First-principles data

* sublimation In2(tBu)4(C2H6NO)2(s) → In2(tBu)4(C2H6NO)2(g) (C2H6NO has SMILES CN(C)[O-]), molecular solid, P-1, 2 f.u. per primitive cell, assumed isostructural with the gallium analogue: PBE0-D4//rev-vdW-DF2 (remark: the same calculation in rev-vdW-DF2 missed its lab check on differences between like compounds; the real compound may be bridged, and far less volatile) static sublimation energy (no vibrations) 119.5 kJ/mol, sublimation enthalpy at 298 K (estimated as the static energy minus 2RT) 114.5 kJ/mol, D4 dispersion part of the static sublimation energy 134.3 kJ/mol
* solid Tl(acac), molecular crystal, space group Iba2, 4 formula units per primitive cell: r2SCAN-D4//rev-vdW-DF2 (remark: the same calculation in rev-vdW-DF2 missed its lab check on differences between like compounds; the molecule's bonding changes as it leaves the crystal) static sublimation energy (no vibrations) 109.0 kJ/mol, sublimation enthalpy at 298 K 104.0 kJ/mol, D4 dispersion part of the static sublimation energy 44.9 kJ/mol
* solid Pb(C13H22NS2)2 (C13H22NS2 has SMILES S=C([S-])N(C1CCCCC1)C1CCCCC1), molecular crystal, space group P21/c, Z = 4 in the primitive cell: PBE0-D4//rev-vdW-DF2 (remark: the same calculation in rev-vdW-DF2 missed its lab check on differences between like compounds) static sublimation energy (no vibrations) 198.1 kJ/mol, sublimation enthalpy at 298 K (estimated as the static energy minus 2RT) 193.1 kJ/mol, D4 dispersion part of the static sublimation energy 211.4 kJ/mol
* the sublimation Ti2(thd)2(OiPr)6(s) → Ti2(thd)2(OiPr)6(g), molecular crystal, space group P-1, 1 formula unit per primitive cell, hypothetical packing copied from the Hf analogue, an ordered model of a disordered crystal: rev-vdW-DF2 (remark: this method missed its lab check on differences between like compounds; this functional's sublimation energies depend on the pseudopotentials) static sublimation energy (no vibrations) 203.4 kJ/mol, sublimation enthalpy at 298 K 201.5 kJ/mol, energy to separate the crystal into unrelaxed molecules 209.9 kJ/mol, energy change of a free molecule on relaxing from its shape in the crystal -6.5 kJ/mol
* sublimation Al2(C5H10N)2(Me)4(s) → Al2(C5H10N)2(Me)4(g) (C5H10N has SMILES [NH-]C1CCCC1), molecules packed in space group P41212, Z(primitive) = 4: PBE0-D4//rev-vdW-DF2 (remark: the same calculation in rev-vdW-DF2 missed its lab check on differences between like compounds) static sublimation energy (no vibrations) 107.9 kJ/mol, sublimation enthalpy at 298 K 104.8 kJ/mol, D4 dispersion part of the static sublimation energy 119.1 kJ/mol
* solid Mo(C13H28N3)(NtBu)2Cl (C13H28N3 has SMILES CC(C)N=C([N-]C(C)C)N(C(C)C)C(C)C), molecular solid, P-1, 2 f.u. per primitive cell, assumed isostructural with the tungsten analogue: PBE0-D4//rev-vdW-DF2 (remark: the same calculation in rev-vdW-DF2 missed its lab check on differences between like compounds) static sublimation energy (no vibrations) 114.8 kJ/mol, sublimation enthalpy at 298 K (estimated as the static energy minus 2RT) 109.9 kJ/mol, D4 dispersion part of the static sublimation energy 129.4 kJ/mol
* the sublimation 1/2 In2(C5H10N)2(Me)4(s) → InC7H16N(g) (C5H10N has SMILES [NH-]C1CCCC1), molecular crystal, space group P21, hypothetical packing copied from the Al analogue: r2SCAN-D4//rev-vdW-DF2 (remark: the same calculation in rev-vdW-DF2 missed its lab check on differences between like compounds; the real compound may be bridged, and far less volatile) static sublimation energy (no vibrations) 167.7 kJ/mol, sublimation enthalpy at 298 K 161.2 kJ/mol
* solid-to-gas transition of Ni₂(C₈H₂₀O₄Sb)₄, crystalline molecular solid, P-1 symmetry, primitive-cell Z = 1: r2SCAN-D4//rev-vdW-DF2 (remark: the same calculation in rev-vdW-DF2 missed its lab check on differences between like compounds) static sublimation energy (no vibrations) 233.6 kJ/mol, sublimation enthalpy at 298 K (estimated as the static energy minus 2RT) 228.6 kJ/mol, D4 dispersion part of the static sublimation energy 159.1 kJ/mol
* solid Lu(C13H32N3Si2)(hmds)2 (C13H32N3Si2 has SMILES CC(C)N=C([N-]C(C)C)N([Si](C)(C)C)[Si](C)(C)C), molecular solid, P21/c, 4 f.u. per primitive cell, assumed isostructural with the cerium analogue: PBE0-D4//rev-vdW-DF2 (remark: the same calculation in rev-vdW-DF2 missed its lab check on differences between like compounds) static sublimation energy (no vibrations) 134.8 kJ/mol, sublimation enthalpy at 298 K (estimated as the static energy minus 2RT) 129.8 kJ/mol, D4 dispersion part of the static sublimation energy 172.2 kJ/mol
* solid Fe(C5H3BrI)(C5H5) (C5H3BrI has SMILES Brc1c[cH-]cc1I), molecules packed in space group P212121, Z(primitive) = 4: PBE0-D4//rev-vdW-DF2 (remark: the same calculation in rev-vdW-DF2 missed its lab check on differences between like compounds) static sublimation energy (no vibrations) 94.8 kJ/mol, sublimation enthalpy at 298 K 90.5 kJ/mol, D4 dispersion part of the static sublimation energy 100.1 kJ/mol
* solid FeNi2(acac)3(hfac)4, molecular crystal, space group P21, 2 formula units per primitive cell, an ordered model of a disordered crystal: rev-vdW-DF2 (remark: this method missed its lab check on differences between like compounds; this functional's sublimation energies depend on the pseudopotentials) static sublimation energy (no vibrations) 187.0 kJ/mol, sublimation enthalpy at 298 K (estimated as the static energy minus 2RT) 182.0 kJ/mol, energy to separate the crystal into unrelaxed molecules 203.4 kJ/mol, energy change of a free molecule on relaxing from its shape in the crystal -16.4 kJ/mol
* solid Cr(CH2tBu)4 (CH2tBu has SMILES CC(C)(C)[CH2-]), molecular crystal, space group Pbca, 8 formula units per primitive cell, an ordered model of a disordered crystal: PBE0-D4//rev-vdW-DF2 (remark: the same calculation in rev-vdW-DF2 missed its lab check on differences between like compounds) static sublimation energy (no vibrations) 89.6 kJ/mol, sublimation enthalpy at 298 K (estimated as the static energy minus 2RT) 84.6 kJ/mol, D4 dispersion part of the static sublimation energy 112.6 kJ/mol
* sublimation Al2(tBu)4(CH5N2)2(s) → Al2(tBu)4(CH5N2)2(g) (CH5N2 has SMILES CN[NH-]), molecular solid, P21/c, 4 f.u. per primitive cell, assumed isostructural with the gallium analogue: rev-vdW-DF2 (remark: this method missed its lab check on differences between like compounds; this functional's sublimation energies depend on the pseudopotentials) static sublimation energy (no vibrations) 145.1 kJ/mol, sublimation enthalpy at 298 K (estimated as the static energy minus 2RT) 140.2 kJ/mol, energy to separate the crystal into unrelaxed molecules 149.0 kJ/mol, energy change of a free molecule on relaxing from its shape in the crystal -3.8 kJ/mol
* solid Sc(C13H28N3)(C5H5)2 (C13H28N3 has SMILES CC(C)N=C([N-]C(C)C)N(C(C)C)C(C)C), molecular solid, P21/c, 4 f.u. per primitive cell, assumed isostructural with the yttrium analogue: rev-vdW-DF2 (remark: this method missed its lab check on differences between like compounds; this functional's sublimation energies depend on the pseudopotentials) static sublimation energy (no vibrations) 143.1 kJ/mol, sublimation enthalpy at 298 K (estimated as the static energy minus 2RT) 138.2 kJ/mol, energy to separate the crystal into unrelaxed molecules 147.8 kJ/mol, energy change of a free molecule on relaxing from its shape in the crystal -4.6 kJ/mol
* sublimation In2(hmds)4Cl2(s) → In2(hmds)4Cl2(g), molecular crystal, space group P-1, Z = 2 in the primitive cell: r2SCAN+rVV10//rev-vdW-DF2 (remark: the same calculation in rev-vdW-DF2 missed its lab check on differences between like compounds) static sublimation energy (no vibrations) 181.0 kJ/mol, sublimation enthalpy at 298 K (estimated as the static energy minus 2RT) 176.1 kJ/mol
* solid Co(hfac)2(H2O)2, molecular crystal, space group C2/c, 2 formula units per primitive cell: r2SCAN-D4//rev-vdW-DF2 (remark: the same calculation in rev-vdW-DF2 missed its lab check on differences between like compounds; the crystal has an imaginary mode) static sublimation energy (no vibrations) 176.7 kJ/mol, sublimation enthalpy at 298 K 170.5 kJ/mol, D4 dispersion part of the static sublimation energy 64.6 kJ/mol
* solid Cu(C14H20O2)2 (C14H20O2 has SMILES CC(C)(C)C1=CC=C(C(C)(C)C)C(=O)C1=O), molecular crystal, space group P21/c, Z = 2 in the primitive cell: r2SCAN-D4//rev-vdW-DF2 (remark: the same calculation in rev-vdW-DF2 missed its lab check on differences between like compounds) static sublimation energy (no vibrations) 152.6 kJ/mol, sublimation enthalpy at 298 K (estimated as the static energy minus 2RT) 147.7 kJ/mol, D4 dispersion part of the static sublimation energy 109.0 kJ/mol
* solid-to-gas transition of CdI₂, layered crystal, P3m1, 10 formula units in the primitive cell: rev-vdW-DF2 (remark: this method missed its lab check on differences between like compounds; this functional's sublimation energies depend on the pseudopotentials) static sublimation energy (no vibrations) 137.7 kJ/mol, sublimation enthalpy at 298 K (estimated as the static energy minus 2RT) 132.7 kJ/mol
* the sublimation Al2(CH2SiMe3)4(OiPr)2(s) → Al2(CH2SiMe3)4(OiPr)2(g) (CH2SiMe3 has SMILES C[Si](C)(C)[CH2-]), molecular crystal, space group P-1, 2 formula units per primitive cell, hypothetical packing copied from the In analogue: PBE0-D4//rev-vdW-DF2 (remark: the same calculation in rev-vdW-DF2 missed its lab check on differences between like compounds) static sublimation energy (no vibrations) 133.2 kJ/mol, sublimation enthalpy at 298 K (estimated as the static energy minus 2RT) 128.3 kJ/mol, D4 dispersion part of the static sublimation energy 161.4 kJ/mol
* solid Fe(C14H14O) (C14H14O has SMILES CC(CC([O-])=C1C=CC=C1)c1cc[cH-]c1), molecules packed in space group P212121, Z(primitive) = 4: rev-vdW-DF2 (remark: this method missed its lab check on differences between like compounds; this functional's sublimation energies depend on the pseudopotentials) static sublimation energy (no vibrations) 114.2 kJ/mol, sublimation enthalpy at 298 K 108.3 kJ/mol, energy to separate the crystal into unrelaxed molecules 116.6 kJ/mol, energy change of a free molecule on relaxing from its shape in the crystal -2.4 kJ/mol
* solid Fe(C9H10BN6)2 (C9H10BN6 has SMILES c1cnn([BH-](n2cccn2)n2cccn2)c1), molecular crystal, space group P42/ncm, 4 formula units per primitive cell: rev-vdW-DF2 (remark: this method missed its lab check on differences between like compounds; this functional's sublimation energies depend on the pseudopotentials) static sublimation energy (no vibrations) 140.1 kJ/mol, sublimation enthalpy at 298 K 136.2 kJ/mol, energy to separate the crystal into unrelaxed molecules 142.0 kJ/mol, energy change of a free molecule on relaxing from its shape in the crystal -1.9 kJ/mol
* Fe(hfac)2(s), C2/c molecular crystal, primitive cell of 4 formula units, disorder represented by an ordered model: r2SCAN+rVV10//rev-vdW-DF2 (remark: the same calculation in rev-vdW-DF2 missed its lab check on differences between like compounds) static sublimation energy (no vibrations) 137.2 kJ/mol, sublimation enthalpy at 298 K (estimated as the static energy minus 2RT) 132.3 kJ/mol
* solid C4H10BCl3O (SMILES CC[O+](CC)[B-](Cl)(Cl)Cl), molecular crystal, space group Pbcn, 8 formula units per primitive cell: rev-vdW-DF2 (remark: this method missed its lab check on differences between like compounds; this functional's sublimation energies depend on the pseudopotentials) static sublimation energy (no vibrations) 100.5 kJ/mol, sublimation enthalpy at 298 K 95.7 kJ/mol, energy to separate the crystal into unrelaxed molecules 104.4 kJ/mol, energy change of a free molecule on relaxing from its shape in the crystal -3.9 kJ/mol
* solid La(iPr-guan)3, molecular crystal, space group C2/c, 4 formula units per primitive cell, hypothetical packing copied from the Nd analogue: r2SCAN+rVV10//rev-vdW-DF2 (remark: the same calculation in rev-vdW-DF2 missed its lab check on differences between like compounds) static sublimation energy (no vibrations) 162.7 kJ/mol, sublimation enthalpy at 298 K (estimated as the static energy minus 2RT) 157.8 kJ/mol
* solid Re(C5HMe4)O3 (C5HMe4 has SMILES Cc1c(C)c(C)[cH-]c1C), molecular crystal, space group P21/c: PBE0-D4//rev-vdW-DF2 (remark: the same calculation in rev-vdW-DF2 missed its lab check on differences between like compounds) static sublimation energy (no vibrations) 119.0 kJ/mol, sublimation enthalpy at 298 K 113.3 kJ/mol, D4 dispersion part of the static sublimation energy 94.1 kJ/mol
* solid Ti(C8H14NO2)2(OtBu)2 (C8H14NO2 has SMILES CC1(C)COC(C(C)(C)[O-])=N1), P21/c molecular crystal, 4 f.u. per primitive unit cell, hypothetical packing using the Zr analogue as template, disorder reduced to one ordered configuration: r2SCAN-D4//rev-vdW-DF2 (remark: the same calculation in rev-vdW-DF2 missed its lab check on differences between like compounds) static sublimation energy (no vibrations) 117.8 kJ/mol, sublimation enthalpy at 298 K (estimated as the static energy minus 2RT) 112.8 kJ/mol, D4 dispersion part of the static sublimation energy 85.9 kJ/mol
* solid Nb(C11H19N2)3Cl2 (C11H19N2 has SMILES CC(C)(C)c1cc(C(C)(C)C)[n-]n1), molecular crystal, space group P21/c, 4 formula units per primitive cell: rev-vdW-DF2 (remark: this method missed its lab check on differences between like compounds; this functional's sublimation energies depend on the pseudopotentials) static sublimation energy (no vibrations) 175.0 kJ/mol, sublimation enthalpy at 298 K (estimated as the static energy minus 2RT) 170.1 kJ/mol, energy to separate the crystal into unrelaxed molecules 186.3 kJ/mol, energy change of a free molecule on relaxing from its shape in the crystal -11.3 kJ/mol
* solid Hg(C9H18NS2)2 (C9H18NS2 has SMILES CC(C)CN(CC(C)C)C(=S)[S-]), molecular crystal, space group C2/c, 4 formula units per primitive cell: r2SCAN-D4//rev-vdW-DF2 (remark: the same calculation in rev-vdW-DF2 missed its lab check on differences between like compounds) static sublimation energy (no vibrations) 159.8 kJ/mol, sublimation enthalpy at 298 K (estimated as the static energy minus 2RT) 154.8 kJ/mol, D4 dispersion part of the static sublimation energy 104.8 kJ/mol
* sublimation In2(C5H9O2)2(C4H9)4(s) → In2(C5H9O2)2(C4H9)4(g) (C5H9O2 has SMILES [O-]CC1CCCO1, C4H9 has SMILES [CH2-]C(C)C), P-1 molecular crystal, 1 f.u. per primitive unit cell, hypothetical packing using the Al analogue as template: r2SCAN-D4//rev-vdW-DF2 (remark: the same calculation in rev-vdW-DF2 missed its lab check on differences between like compounds) static sublimation energy (no vibrations) 148.9 kJ/mol, sublimation enthalpy at 298 K 146.2 kJ/mol, D4 dispersion part of the static sublimation energy 102.7 kJ/mol
* solid Co(C6H12N3OS)3 (C6H12N3OS has SMILES CN(C)C(=O)N=C([S-])N(C)C), molecular crystal, space group P21/c, Z = 4 in the primitive cell: r2SCAN-D4//rev-vdW-DF2 (remark: the same calculation in rev-vdW-DF2 missed its lab check on differences between like compounds) static sublimation energy (no vibrations) 194.2 kJ/mol, sublimation enthalpy at 298 K (estimated as the static energy minus 2RT) 189.3 kJ/mol, D4 dispersion part of the static sublimation energy 115.6 kJ/mol
* solid Mn(C7H11)(PMe3)(CO)2 (C7H11 has SMILES C=C(C)[CH-]C(=C)C), molecular crystal, space group Pnma, 4 formula units per primitive cell: rev-vdW-DF2 (remark: this method missed its lab check on differences between like compounds; this functional's sublimation energies depend on the pseudopotentials) static sublimation energy (no vibrations) 112.7 kJ/mol, sublimation enthalpy at 298 K 106.5 kJ/mol, energy to separate the crystal into unrelaxed molecules 115.5 kJ/mol, energy change of a free molecule on relaxing from its shape in the crystal -2.8 kJ/mol
* solid Sr(C13H23)2(thf) (C13H23 has SMILES C=C(C=C([CH2-])C(C)(C)C)C(C)(C)C), molecular crystal, space group P-1, Z = 4 in the primitive cell: r2SCAN-D4//rev-vdW-DF2 (remark: the same calculation in rev-vdW-DF2 missed its lab check on differences between like compounds) static sublimation energy (no vibrations) 144.4 kJ/mol, sublimation enthalpy at 298 K (estimated as the static energy minus 2RT) 139.5 kJ/mol, D4 dispersion part of the static sublimation energy 99.7 kJ/mol